Calculated properties

formula, space group, system, theory, remark, result
amorphous Ga-Zn oxide (Ga:Zn = 1:2), -, "O atom (bonded to 2 Ga and 1 Zn; 3.48 Å from the defect) at interstitial H (charge +1; as a hydroxyl; nearest metals Zn at 2.4 Å, Zn at 2.5 Å, Zn at 2.6 Å, Zn at 3.2 Å and Zn at 3.2 Å)", HSE06 on r2SCAN geometries, such values missed their lab check; a learned potential made the glass, quadrupole coupling C_Q of ¹⁷O 5.60 MHz
the gas-phase protolysis Ru(Me-amd)2(CO)2 + H2O2 → Ru(Me-amd)(OOH)(CO)2 + HMe-amd, -, "HMe-amd: N,N'-dimethylacetamidine, Me-amd: N,N'-dimethylacetamidinate", r2SCAN-D4//ωB97X-D3(BJ), the same calculation in ωB97M-V missed its lab check on activation energies; the saddle lies below the separated products, "activation enthalpy at 298 K (from separated reactants, singlet path) 9.6 kJ/mol"
bare Ru(0001), -, "band of the antisymmetric C-H stretch of CH3 bonded to Ga (4 modes per cell) at the reacting site after the step GaMe3 → GaMe2* + Me*, 1.0 nm² cell", r2SCAN+rVV10, such values missed their lab check in r2SCAN+rVV10; the product may have lower forms, harmonic wavenumber of the band's lowest mode 3088 cm-1; harmonic wavenumber of the band's highest mode 3118 cm-1
HZO, "Pc, no. 7", "magnesium–lanthanum defect pair (Mg_Hf–La_Hf), polar orthorhombic phase, Hf and Zr in alternate (001) planes, charge 0, spin 1/2, about C1 symmetry, nucleus: Hf with 8 O at 2.04 to 2.58 Å, 2.58 Å from the atom with the most spin", PBEsol on HSE06 geometries, "a lower, rearranged state exists; the isotropic part lacks core polarization", isotropic ¹⁷⁷Hf hyperfine coupling a -8.21 MHz; axial ¹⁷⁷Hf hyperfine coupling b (A∥ = a + 2b) -0.28 MHz
gold, "Fm-3m, no. 225", "free-standing (111) slab, 5 nm thick,, 21 atomic layers, 300 K, current along [10-1]", RPBE on rescaled r2SCAN geometries, not checked against measurements, ballistic conductance per width 56.4 G₀/nm; ballistic conductance per cross-sectional area 0.859 ×10¹⁵ S/m²; ratio to the bulk's ballistic conductance per area 0.984; ratio to the bulk's conductivity (at the same constant relaxation time) 0.947
reaction [Cd(C2O4)(H2O)4] + C2O4²⁻ ⇌ [Cd(C2O4)2(H2O)2]²⁻ + 2 H2O in aqueous solution, -, "ligand, in any protonation state: oxalate", r2SCAN-D4/SMD//B3LYP-D4 with 12 explicit outer waters, the same calculation in ωB97M-V/SMD missed its lab check; the method's mean absolute error on like measurements is 2.9 log units, log10 of the binding constant at 25 °C 0.7
pristine rutile SnO2(110), -, "etch step Br2(g) → Br (on 1 O) + Br (on 1 Sn) (Br2 breaking its Br-Br bond), 1.29 nm² cell", transition-state theory on HSE06-D3(BJ)//r2SCAN+rVV10, "not checked against measurements; may be too low, as electrons may enter the slab's coarsely sampled conduction band; sensitive to the slab's thickness", "log10 of the rate constant of crossing the barrier in s⁻¹ (from the adsorbed state, 25 °C) 7.2; log10 of the rate constant of crossing the barrier in s⁻¹ (from the adsorbed state, 250 °C) 9.4; log10 of the rate constant of crossing the barrier in s⁻¹ (from the adsorbed state, 600 °C) 10.6"
amorphous In-Ga oxide (In:Ga = 1:2), -, "Ga atom (bonded to 6 O; to 5 O without the defect; 2.35 Å from the defect) at interstitial H (charge -1; as a hydroxyl; nearest metals Ga at 2.3 Å, Ga at 2.5 Å, In at 2.5 Å, Ga at 2.9 Å and In at 3.0 Å)", r²SCAN, "not checked against measurements; a learned potential made the glass; metals trap two of the electrons, and in HSE06 such forms are almost never as stable as charge +1; includes a lasting rearrangement of the glass; without the cell's charged background, about 0.2 eV higher per unit of positive charge; with the core hole its sign may differ", initial-state Ga 1s binding-energy shift (relative to its element's mean in the defect-free film) -0.01 eV; initial-state Ga 1s binding-energy shift (relative to the same atom without the defect) 0.30 eV
inward diffusion of C on Si/Ti-terminated TiSi2 (C54) (131), -, "axes a < b < c, 1.4 C atoms/nm², from its most stable site on the surface to that up to 2.15 Å deep", rev-vdW-DF2 + harmonic transition-state theory, "not checked against measurements; the highest saddle may be that of a move along the surface; rough, as the saddle is mainly a motion of other atoms; the saddle leads to a state with a displaced host atom", log10 of the rate constant in s⁻¹ (200 °C) 6.9; log10 of the rate constant in s⁻¹ (300 °C) 8.0; log10 of the rate constant in s⁻¹ (400 °C) 8.7
reaction Al(iPr-amd)I* → Al(iPr-amd)* + I* on Al-terminated NiAl(100), -, "iPr-amd: N,N'-diisopropylacetamidinate", rev-vdW-DF2, this method puts whole depositions too far uphill, reaction energy (each species adsorbed separately) -0.23 eV
beta-silicon nitride, "P63/m, no. 176", "vanadium on the silicon site, charge +1, no free-carrier scattering, 1e20 defects/cm³, averaged over directions", r2SCAN + T-matrix and Boltzmann transport, this method missed its lab check on dopants that give free carriers; the defect's scattering is probably a little low; this method makes the pure crystal's conductivity far too high, lattice thermal conductivity at 200 K 184 W/(m K); lattice thermal conductivity at 400 K 91.5 W/(m K); lattice thermal conductivity at 600 K 61.7 W/(m K)
wurtzite aluminum nitride, "P63mc, no. 186", "yttrium–beryllium defect pair (Y_Al–Be_Al), charge -1, atom: Be with 4 N at 1.74 to 2.03 Å, part of the defect", PBEsol ΔSCF on r2SCAN geometries, "such values missed their lab check, which had only other elements", core-level Be 1s binding-energy shift (relative to Be on Al's site at charge -1) -0.04 eV
low-density amorphous InGaZnO4 (5.53 g/cm³), -, "O atom (neighbours Ga at 1.87 Å (which has 4 O), Ga at 1.91 Å (4 O), Ga at 2.01 Å (4 O); 2.73 Å from the defect) at an O vacancy with one H 2.6 Å away (charge 0; as H on metal; the missing O was bonded to 1 Ga and 3 Zn; the metals nearest to the vacant site are Ga at 2.0 Å, Zn at 2.3 Å, Zn at 2.6 Å, Zn at 2.8 Å and Zn at 3.3 Å)", HSE06 on r2SCAN geometries, a learned potential made the glass; the structure isn't a minimum in HSE06; it may ionize in a larger cell; this form is never the stable one in HSE06, net s spin on the atom (in its PAW sphere) 0.010 electrons; net p spin on the atom (in its PAW sphere) 0.030 electrons
regular As-As bond near the Al2O3/As-terminated In0.5Ga0.5As(001) interface, -, "1.2 Å into the In0.5Ga0.5As from interface 1, the upper As-terminated (001) face of In0.5Ga0.5As against Al2O3, total charge 0, reaction: among the atoms of As-As + NH3, a step that breaks As-Al, O-Al and N-H and forms As-H", RPBE, one path at one site in one model; the products have a lower arrangement; not checked against measurements, energy of the final state relative to the neutral site alone and NH3 in the gas 0.88 eV
protolytic elimination of HCl from Ta(CH3)3Cl2 + CH3SH to form Ta(CH3S)(CH3)3Cl in the gas phase, -, -, ωB97X-D3(BJ), -, reaction entropy at 298 K and 1 bar -14.7 J/(mol K); zero-point contribution to the reaction enthalpy -3.4 kJ/mol
reaction N2H4* → 2 NH2* on Rh(211) precovered with 1.7 hfac per nm², -, "1.78 nm² cell, hfac: hexafluoroacetylacetonate", harmonic transition-state theory on r2SCAN+rVV10//rev-vdW-DF2, "the same calculation in rev-vdW-DF2 missed its lab check on clean surfaces' barriers; the layer rearranges into a higher form than its reference, and a lower one may exist; the layer has a lower arrangement that the search missed; the search may have missed a lower arrangement of the layer; the slab's lower magnetic state isn't used", log10 of the forward rate constant in s⁻¹ (200 °C) 7.0; log10 of the forward rate constant in s⁻¹ (300 °C) 8.3; log10 of the forward rate constant in s⁻¹ (400 °C) 9.1
c-boron nitride, -, "vacancy–oxygen defect pair (V_N–O_N), charge +1, spin 1/2, about Cs symmetry, nucleus: N with 4 B at 1.54 to 1.56 Å, 2.54 Å from the atom with the most spin, mean of 2 alike", DD-PBE0 on HSE06 geometries, "this charge is never the stable one; the sign means little, as η is near 1", quadrupole coupling eQVzz/h of ¹⁴N -0.23 MHz
gas-phase dissociative ionization e⁻ + VH(vinyl)3 → V(vinyl)3⁺ (rearranged) + H + 2 e⁻, -, -, PBE0-D3(BJ)//ωB97X-D3(BJ), not checked against measurements, thermochemical threshold energy at 0 K 8.34 eV
initially bare bixbyite Y2O3(111) surface at an adsorbed HBr coverage of 3.1 nm⁻², -, "removal of one surface atom as YBr3(g), 1.94 nm² cell", r2SCAN+rVV10, "not checked against measurements; a rebuilt layer, which a real surface needn't reach; an upper bound", "removal energy (at the easiest site found, with any ligands taken from the surface) 7.95 eV"
amorphous In-Ga oxide (In:Ga = 2:1), -, "Ga atom (bonded to 4 O; 2.77 Å from the defect) at interstitial H (charge +1; as a hydroxyl; nearest metals In at 2.6 Å, In at 2.6 Å, In at 2.8 Å, Ga at 2.8 Å and Ga at 3.0 Å)", r²SCAN, "not checked against measurements; a learned potential made the glass; without the cell's charged background, about 0.2 eV higher per unit of positive charge; with the core hole its sign may differ", initial-state Ga 1s binding-energy shift (relative to its element's mean in the defect-free film) 0.24 eV; initial-state Ga 1s binding-energy shift (relative to the same atom without the defect) 0.00 eV
reaction NiCp(NO)* → Ni(NO)* + (Cp)* on Ni-terminated δ-Ni2Si(100) (axes b < a < c) precovered with 7.6 H per nm², -, 1.05 nm² cell, harmonic transition-state theory on r2SCAN+rVV10//rev-vdW-DF2, "the same calculation in rev-vdW-DF2 missed its lab check on clean surfaces' barriers; the layer rearranges into a higher form than its reference, and a lower one may exist; the barrier may be too high, as the path starts above the reactants' lowest state; may be too fast, as any rise to the separated fragments isn't counted", log10 of the forward rate constant in s⁻¹ (200 °C) -2.6; log10 of the forward rate constant in s⁻¹ (300 °C) 0.1; log10 of the forward rate constant in s⁻¹ (400 °C) 2.0
clean rutile TiO2(110) surface, -, "Cl atom (bonded to Ti of the surface) of reacted SiMe3Cl (split into C3H9Si (on O) and Cl (on Ti)), coverage 0.87 per nm²", HSE06 ΔSCF on r2SCAN+rVV10 geometries, "its lab check passed, but had no case like this; other products may be lower", "core-level Cl 2p3/2 binding energy (from the vacuum level of the adsorbate-free surface, calibrated to one measured line) 203.98 eV"
purple plague, "Fm-3m, no. 225", "yttrium diffusion by exchange with a vacancy, on Al's site, paired with a vacancy of Al", RPBE on r2SCAN geometries, not checked against measurements; may not be converged with the cell's size, solute-vacancy binding energy (positive if they attract) 0.60 eV
Si32C16O48H32 model of organosilicate glass (SiCOH) in which one bridge in four is CH2, -, "reaction Si-O + H2S → Si-SH + H-O of one molecule with one Si-O bond, at one 1.62 Å bond picked for a low product, with the attacked Si bonded to 4 O, and the leaving O to 2 Si at an angle of 131° to the bond, in the product", r2SCAN+rVV10, the glass is a bond-switching model, Bader charge of the attacked Si 3.15 e; Bader charge of the leaving O -1.48 e; Bader charge of the molecule's S -0.71 e; Bader charge of the transferred H 0.66 e
amorphous SiO2 with 4.1 F per nm², -, "ligand transfer F* + HCOOH → HCOO* + HF, which hands HCOO to a top Si atom (originally bonded to 3 O and 1 F), 1.45 nm² cell", rev-vdW-DF2//r2SCAN+rVV10, "r2SCAN+rVV10 missed its lab check on barriers; one patch of a glass that a learned potential made; the surface is metastable, as it has a lower form", "activation barrier (from the adsorbed state) 1.00 eV; transition-state energy (relative to the separated reactants) 0.54 eV; reverse barrier (from the adsorbed products) 0.45 eV; overall barrier (largest rise from any state to a later one, desorption included) 1.01 eV"
bare Mo(110), -, "band of the rock of CH3 bonded to three Mo (mixed with the Mo-C stretch of CH3 bonded to three Mo; the lower in wavenumber of 2 such; one mode per cell) at the reacting site after the step InMe3 → InMe2* + Me*, 1.1 nm² cell", r2SCAN+rVV10, not checked against measurements; the product may have lower forms, "infrared intensity (per cell, field normal to the surface) 0.1 km/mol"
Si–O bond cleavage in SiF3-OHf(OH)3 (hafnium silicate cluster model) by HF in aqueous solution, -, "3 further explicit waters, etchant at 1 mol/L, associative path", ωB97M-V/C-PCM//B3LYP-D4, "this method missed its lab check; the change with temperature is unreliable; the metal has fewer neighbors than in many solids, so may react far more easily than its film; the metal may hold too few waters; forms with a further bridge, which can be much lower, were left out", "log10 of the Eyring rate per bond in s⁻¹ (80 °C, 1 mol/L of etchant) 7.2"
"(001) face of silicon (2×1 structure, rest of the surface covered with H)", -, "band of the Si-Ge stretch of GeH3 bonded to Si (mixed with the motion of the slab's own bonds; one mode per cell) at the reacting site after the step Ge2H6(g) → GeH3* + GeH3* (at the two atoms of one dimer (bare Si and bare Ge)), 2.4 nm² cell", rev-vdW-DF2, the product may have lower forms, mean length of the stretching bonds 2.389 Å
the gas-phase oxidative addition NbCp(CO)3 + H2O → NbHCp(OH)(CO)3, -, -, transition-state theory with Eckart tunneling on PBE0-D3(BJ)//ωB97X-D3(BJ), the same calculation in ωB97M-V missed its lab check on rates; may be far slower at low pressure, "log10 of the rate constant in cm³ molecule⁻¹ s⁻¹ (100 °C, high-pressure limit) -17.4; log10 of the rate constant in cm³ molecule⁻¹ s⁻¹ (200 °C, high-pressure limit) -16.6; log10 of the rate constant in cm³ molecule⁻¹ s⁻¹ (300 °C, high-pressure limit) -16.0; log10 of the rate constant in cm³ molecule⁻¹ s⁻¹ (400 °C, high-pressure limit) -15.6"
clean (10-10)-oriented GaN surface, -, "reaction Al(CH3)3(g) → Al(CH3)2* + CH3* (dissociative adsorption; Al(CH3)2 goes to the N atom and CH3 to the Ga atom) at two top atoms that face each other across a trough (bare Ga and bare N), 1.32 nm² cell", rev-vdW-DF2//r2SCAN+rVV10, r2SCAN+rVV10 missed its lab check on barriers, activation barrier (from the adsorbed state) 0.08 eV; transition-state energy (relative to the separated reactants) -1.72 eV; reverse barrier 0.42 eV
amorphous oxide with a metal composition of In:Ga:Zn = 1:3:6, -, "Zn atom (bonded to 3 O and 1 H; to 4 O without the defect; 1.65 Å from the defect) at an O vacancy with one H 2.9 Å away (charge -1; as H on metal; the missing O was bonded to 1 Ga and 2 Zn; the metals nearest to the vacant site are Ga at 1.5 Å, Zn at 1.7 Å, Zn at 1.8 Å, Zn at 2.7 Å and Ga at 3.3 Å)", LAK on r2SCAN geometries, "such values missed their lab check; a learned potential made the glass; metals trap two of the electrons, and in HSE06 such forms are almost never as stable as charge +1", quadrupole coupling C_Q of ⁶⁷Zn 19.1 MHz
pristine (111) facet of Ni, -, "ordered monolayer of the phosphonic acid C8H19O3P (R-PO(OH)2 → RPO3* + H2, R = octyl), 3.21 molecules per nm², 1 per cell", rev-vdW-DF2, this kind of calculation missed its lab check, "monolayer thickness (from the uncoated surface's top atom to the molecules', not counting H) 8.5 Å"